{"compound": "wurtzite InSb", "space_group": "P63mc", "method": "r2SCAN+rVV10", "flatness of the equilibrium shape": 1, "mean surface energy of the equilibrium shape [J/m²]": 0.53}
{"compound": "wurtz-stannite Cu2ZnSiS4", "method": "r2SCAN+rVV10", "flatness of the equilibrium shape": 1.346, "mean surface energy of the equilibrium shape [J/m²]": 0.59, "formation energy of a 5 nm particle [eV per atom]": -0.586}
{"compound": "Ag2HfSe2S", "space_group": "Cmc2_1", "method": "r2SCAN+rVV10", "remark": "with most of the surface rearranged", "flatness of the equilibrium shape": 1.8, "share of the equilibrium shape on its main form of face [%]": 44, "mean surface energy of the equilibrium shape [J/m²]": 0.379}
{"compound": "CdAlAsSe", "space_group": "R3m", "method": "r2SCAN+rVV10", "flatness of the equilibrium shape": 1, "mean surface energy of the equilibrium shape [J/m²]": 0.682}